Computed values

Crystal & Space group & Case & Method & Remark & Result \\
\hline
amorphous SiO2 with 4.1 OH per nm² & - & band of the Si-O stretch of OH bonded to Si (mixed with the Si-O stretch of O bonded to Hf and Si; one mode per cell) at the reacting site before the step O-H* + (O)2HfCl2* → (O)3HfCl* + HCl (earlier: HfCl4 binds at O-H and loses Cl as HCl, then the grafted group loses Cl as HCl to another O-H), 1.5 nm² cell & rev-vdW-DF2 & one small patch, and a learned potential made the glass & avg. bond length (stretching bonds) 1.615 angstrom \\
initially bare Ag(111), after adsorbing 4.6 Br per nm² & - & reaction Br(g) → Br(surface), 0.86 nm² cell & RPBE//r2SCAN+rVV10 & r2SCAN+rVV10 missed its lab check & cumulative average reaction energy up to this coverage, starting from zero -2.28 eV \\
hydroxylated monoclinic HfO$_2$($\bar{1}$11) with 2.3 terminal OH, 2.3 bridging OH and 2.3 H$_2$O per nm² & - & reaction O-H* + ZnEt2 → O-ZnEt* + C2H6 (first ligand exchange), in-plane supercell area 1.31 nm² & RPBE//r2SCAN+rVV10 & not checked against measurements & E$_{ads}$ of the unreacted molecule (negative = bound) 1.02 eV; reaction energy for the lowest-energy site found, between separated reactants and separated products -0.79 eV \\
cubic Ge & Fd$\bar{3}$m & Bi substituting for Ge at the 90° Shockley partial, Burgers vector 1/6⟨112⟩, line along ⟨110⟩, glide plane (111), core structure: glide set, with the double-period reconstruction, one defect per 16.1 Å of line & r²SCAN & - & shortest interatomic distance to Bi at the core in charge state +1 2.72 angstrom; q_Löwdin(Bi) at the dislocation core, defect charge q = +1 0.32 e; separation between the most favourable binding site and the centre of the dislocation core in charge state +1 4.2 angstrom; excess Voronoi volume, in the undecorated dislocation core, of the lowest-energy site for defect charge +1 7.2 % \\
OH-terminated amorphous Ta$_2$O$_5$ (4.7 OH nm⁻²) & - & C atom (in C6H18N3Ta; bonded to 3 H and N; one of 6 alike) of the adsorbed product of the step O-H* + O-Ta(NMe2)4* → (O)2Ta(NMe2)3* + HNMe2 (earlier: Ta(NMe2)5 binds at O-H and loses NMe2 as HNMe2), adsorbed at a surface density of 0.79 × 10¹⁴ per cm² & r2SCAN on r2SCAN+rVV10 geometries & one small patch, and a learned potential made the glass; the surface is metastable, as it has a lower form; the product may have lower forms & Q$_{Bader}$ of C (ground state) 0.34 e; Q$_{Bader}$ of C (final state, incl. core-hole charge) -0.72 e; Bader electrons gained by the adsorbate upon core-hole creation (overestimates the charge transfer) 0.11; range (max − min) of C 1s shifts over like atoms in the initial-state approximation 0.76 eV \\
the gas-phase abstraction Ti(N(CH3)2)2Cl2 + CH3 → Ti(N(CH3)2)2Cl + CH3Cl & - & - & ωB97X-D3(BJ) & - & q_Ti (Hirshfeld, product 1) 0.46 e; newly formed C–Cl bond distance in product 2 1.77 angstrom; C–Cl Mayer bond order in the second product (new bond) 0.97; Hirshfeld partial charge q(C) in the second product -0.08 e \\
zinc-blende Ge$_{0.5}$Si$_{0.5}$ & F$\bar{4}$3m & point defect $\mathrm{Co_{Si}}$, ordered cell, neutral defect with 1 unpaired spin, defect density 1e20 cm⁻³ & r2SCAN + T-matrix and Boltzmann transport & this method missed its lab check; leaves out scattering by the defect's spin or reorientation; rough, as its electronic state depends on the k-points; the real, disordered material conducts heat much less well & phononic thermal conductivity k$_{ph}$ at 200 K 39.2 W m-1 K-1; phononic thermal conductivity k$_{ph}$ at 400 K 25.7 W m-1 K-1; phononic thermal conductivity k$_{ph}$ at 600 K 20.5 W m-1 K-1 \\
amorphous In-Ga oxide (In:Ga = 1:2) & - & O atom (bonded to 1 In and 2 Ga; 3.01 Å from the defect) at an O vacancy holding two H (charge +2; as one H on metal and a hydroxyl; the missing O was bonded to 2 In and 1 Ga; nearest metals Ga at 1.9 Å, In at 2.7 Å, Ga at 3.0 Å, Ga at 3.2 Å and In at 3.4 Å) & LAK on r2SCAN geometries & such values missed their lab check; a learned potential made the glass & ¹⁷O quadrupole coupling C_Q (eQV_zz/h) 4.78 MHz \\
4H-SiC & - & point defect $\mathrm{Be_{Si}}$, 4H polytype, charge -1, Cs symmetry, atom: the defect's Be, with 4 C as neighbours & r²SCAN & - & on-site IFC along the stiffest principal axis (rest of the lattice fixed) 12.2 eV/Å²; on-site force constant along the intermediate principal axis (all other atoms fixed) 11.7 eV/Å²; on-site force constant along the softest direction (all other atoms fixed) 5.61 eV/Å² \\
cubic ordered Ga$_{0.25}$Al$_{0.75}$P & P$\bar{4}$3m & point defect $\mathrm{Bi_{Ga}}$, ordered alloy & r²SCAN & - & QTAIM charge of the Bi atom with the defect in the +2 charge state 0.81 e; QTAIM charge of the Bi atom with the defect in the +1 charge state 0.83 e; QTAIM charge of the Bi atom with the defect in the 0 charge state 0.84 e \\
orthorhombic Rh$_2$Si & Pnma & Co$_2$Si prototype, b < a < c setting, [010] tensile loading, other stresses relaxed to zero & RPBE & the same calculation in r2SCAN missed its lab check; in r2SCAN an instability sets in before the peak & ideal tensile strength (ITS, first local maximum in true stress) 18.5 GPa \\
bilayer of WSiGeN4 (N-Si-N-W-N-Ge-N from the bottom) on MoSi2N4 in AbBcBbA AcCbCcA stacking & - & stacking notation starts at the bottom, capitals mark anions, common in-plane lattice imposed on the layers & HSE06-D3(BJ) on r2SCAN+rVV10 geometries & not checked against measurements & electrostatic potential difference (vacuum above minus vacuum below) -561.3 mV \\